compound; space group; case; theory; remark; result
LaRuIn; P-62m; (10-10) surface, 12.9 Å film; vdW-DF-cx; -; density of states within about 0.2 eV of the Fermi level 0.575 states/eV per atom
Hf₂MgO₅; Cmcm, orthorhombic; (0 0 1)-oriented surface, 10.4 Å slab; r²SCAN; -; surface energy 1.93 J/m²
α-CsReO4; I41/amd; (001) surface, 7.3 Å film; HSE06@PBE; -; ionization potential 8.41 eV
AgF; P6₃/mmc, hexagonal; (10-10)-oriented surface, 13.2 Å slab; DFT-LDA; doubtful: it includes the strain energy of another functional's geometry; surface energy 0.45 J/m²
Ni₃Ca₂O₈; C2/m, monoclinic; -; GGA-PBEsol; -; volume 11.0 Å³ per atom
ZrPt3S3Se5; Pm; P substituting for S (next to 2 Pt and 1 Zr), 1 in 6; rVV10; -; substitution energy 1.26 eV
MgGe₂O₅; C2/c, monoclinic; -; HSE; -; "calculated widest gap near the Fermi level 4.415 eV; calculated gap between filled and empty levels 4.415 eV"
CrTa₃; -; (110)-cut slab, thickness of about 9 Å, with substitution of the outermost Cr by Mn; HSE; -; calculated band gap 0.00 eV